Calculated properties

PBEsol gives orthorhombic ordered AlAs$_{0.75}$Sb$_{0.25}$ (I2$_1$2$_1$2$_1$, no. 24) a compression modulus of 66 GPa.
r2SCAN gives orthorhombic Ag$_7$Ga (Fmmm, no. 69) a compression modulus of 102 GPa.
PET-OMat-S (machine-learned potential) predicts that tetragonal ordered Hf$_{2.5}$Zr$_{0.5}$Rh$_2$ (P4/mmm, no. 123) has a compression modulus of 149 GPa.
PET-OMat-S (machine-learned potential) gives triclinic ordered Ga$_{0.5}$Al$_{0.5}$BAs$_2$ (P1, no. 1) a compression modulus of 86 GPa.
r2SCAN predicts that trigonal Cs$_2$PdNiH$_6$ (P$\bar{3}$m1, no. 164) has a compression modulus of 26 GPa.
EAM (force field) predicts that orthorhombic TiTa$_2$Mo (Immm, no. 71) has a compression modulus of 178 GPa.
HISS predicts that tetragonal dicesium manganese tetrachloride (Cs$_2$MnCl$_4$) (I4/mmm, no. 139) (remark: not the ground state) has a compression modulus of 20 GPa.
r2SCAN predicts that NiMoSb2 (P63/mmc) has a compression modulus of 135 GPa.
PET-MAD-S 1.6 (machine-learned potential) predicts that orthorhombic Ba$_2$Rh$_2$Zn (Immm, no. 71) has a compression modulus of 55 GPa.
HSE06 gives orthorhombic ScPb (Pnma, no. 62) a compression modulus of 67 GPa.
PET-OMat-S (machine-learned potential) predicts that trigonal RuAl$_3$Co$_2$ (P3m1, no. 156) has a compression modulus of 128 GPa.
PBEsol gives cubic TiTcNiAl (F$\bar{4}$3m, no. 216) a compression modulus of 197 GPa.